Ru₅Si (Cmmm, #65) / PBEsol / DOS near EF (about ±0.2 eV) 1.016 states/eV per atom
CdTa₈ (I4/mmm, #139) / PBEsol / DOS near EF (about ±0.2 eV) 0.889 states/eV per atom / modulus of rigidity (Hill average) 33.47 GPa / VRH-averaged elastic modulus E 94.93 GPa / single-crystal elastic constant C11 213.4 GPa / single-crystal elastic constant C12 211.9 GPa / single-crystal elastic constant C13 154.5 GPa
γ-TiAl (P4/mmm), +2.4% shear strain between [001] and [110] / HSE06 / DOS near EF (about ±0.2 eV) 0.554 states/eV per atom / ⟨vF⟩ 5.431 10⁵ m/s / elastic strain energy 3.707 meV per atom / shear component of the stress tensor 3.082 GPa
Al₃Ir₂Mg (P4/mmm, #123) / HSE06 / DOS near EF (about ±0.2 eV) 0.237 states/eV per atom
InCuAg₂ (Imm2, #44) / LDA / DOS near EF (about ±0.2 eV) 0.293 states/eV per atom / ⟨vF⟩ 12.13 10⁵ m/s
TiZn (P4/mmm) / LDA (VWN) / DOS near EF (about ±0.2 eV) 1.055 states/eV per atom / ⟨vF⟩ 3.043 10⁵ m/s
Ta2W2MoN5 (P3m1) / r2SCAN / DOS near EF (about ±0.2 eV) 0.416 states/eV per atom
WV (Amm2, #38), constrained to the TiW lattice / LAK (remark: doubtful) / DOS near EF (about ±0.2 eV) 1.108 states/eV per atom
Co3Al (Fm-3m) / WC / DOS near EF (about ±0.2 eV) 1.186 states/eV per atom / ⟨vF⟩ 2.245 10⁵ m/s / spin polarization near the Fermi level -65.09 % / maximum spin magnetic moment on a single atom 1.704 μB
AuPtLa₂ (R3̄m, #166) / r2SCAN / DOS near EF (about ±0.2 eV) 0.600 states/eV per atom / ⟨vF⟩ 4.836 10⁵ m/s / isotropically averaged Drude plasma energy 4.311 eV / Drude ħω_p (ab-plane component) 4.297 eV / c-axis unscreened plasma energy 4.339 eV / direction-averaged resistivity scaling figure of merit (ρ0λ) 16.99 10⁻¹⁶ Ω m²
Au₃Ni (I4/mmm, #139) / TM / DOS near EF (about ±0.2 eV) 0.565 states/eV per atom / ⟨vF⟩ 5.628 10⁵ m/s
Ga₂AgSc₃ (P4/mmm, #123) / rev-vdW-DF2 / DOS near EF (about ±0.2 eV) 0.798 states/eV per atom
GaNb (Cmcm, #63), (010) in-plane biaxial strain of -0.5% / rSCAN (remark: doubtful: the average over energy may be far from the value at the Fermi level itself, and can even change the other way) / DOS near EF (about ±0.2 eV) 0.244 states/eV per atom
Fe₅W (P6̄2m, #189), constrained to the WNi₅ lattice / HSE06 / DOS near EF (about ±0.2 eV) 0.534 states/eV per atom / spin polarization near the Fermi level -13.36 % / maximum spin magnetic moment on a single atom 2.904 μB
VB3 (C2/m) / r2SCAN / DOS near EF (about ±0.2 eV) 0.174 states/eV per atom
Mo₃CrV₄ (Fmmm, #69) / HISS / DOS near EF (about ±0.2 eV) 0.623 states/eV per atom
NbZrSc₂Ge₂ (P4̄m2, #115) / r2SCAN / DOS near EF (about ±0.2 eV) 0.718 states/eV per atom
Pb₃Mo₂Sb (Fmm2, #42) / SOGGA11 / DOS near EF (about ±0.2 eV) 0.603 states/eV per atom
CuIrLaCa (P3m1, #156) / HSE06 / DOS near EF (about ±0.2 eV) 0.506 states/eV per atom / ⟨vF⟩ 4.868 10⁵ m/s
Ti3Se2S4 (C2/m), at 4 GPa / rVV10 / DOS near EF (about ±0.2 eV) 0.247 states/eV per atom
GeSn6C (P3m1), +2.4% biaxial strain in the (0001) plane / v2-sregTM / DOS near EF (about ±0.2 eV) 0.326 states/eV per atom
ZnLaGe₃ (I4̄m2, #119) / PBEsol / DOS near EF (about ±0.2 eV) 0.425 states/eV per atom / single-crystal elastic constant C11 78.24 GPa / single-crystal elastic constant C12 70.76 GPa / single-crystal elastic constant C13 66.74 GPa / single-crystal elastic constant C33 91.89 GPa / single-crystal elastic constant C44 -4.54 GPa
ordered Mg₀.₅Zn₀.₅Pt (P4/mmm, #123) / LDA / DOS near EF (about ±0.2 eV) 0.231 states/eV per atom
InRh₇ (Fm3̄m, #225) / r2SCAN+rVV10 / DOS near EF (about ±0.2 eV) 0.994 states/eV per atom
Cu₄PdYb (F4̄3m, #216) / LDA (VWN) (remark: doubtful) / DOS near EF (about ±0.2 eV) 1.013 states/eV per atom
NiTiZr (P4/nmm, #129) / r2SCAN-L / DOS near EF (about ±0.2 eV) 1.071 states/eV per atom
ZnLaN (P4₂/mmc, #131), constrained to the LaNiN lattice / r2SCAN / DOS near EF (about ±0.2 eV) 0.655 states/eV per atom / isotropically averaged Drude plasma energy 4.670 eV / Drude ħω_p (ab-plane component) 5.134 eV / c-axis unscreened plasma energy 3.566 eV / direction-averaged resistivity scaling figure of merit (ρ0λ) 11.61 10⁻¹⁶ Ω m² / resistivity–mean free path product in the basal plane 9.827 10⁻¹⁶ Ω m²
W₂HfS₆ (P3̄1m, #162) / optPBE-vdW / DOS near EF (about ±0.2 eV) 0.487 states/eV per atom
In₂AuBaGe (I4mm, #107) / HSE06 / DOS near EF (about ±0.2 eV) 0.259 states/eV per atom
IrLa₂Te (R3̄m, #166) / PBEsol+SOC / DOS near EF (about ±0.2 eV) 0.621 states/eV per atom
VSb₄ (C2/c, #15) / PBEsol / DOS near EF (about ±0.2 eV) 0.546 states/eV per atom / spin polarization near the Fermi level -11.50 % / maximum spin magnetic moment on a single atom 0.689 μB
RhWV₂ (P4/mmm, #123), constrained to the Ti₂WRh lattice / HSE06 / DOS near EF (about ±0.2 eV) 0.971 states/eV per atom / ⟨vF⟩ 2.247 10⁵ m/s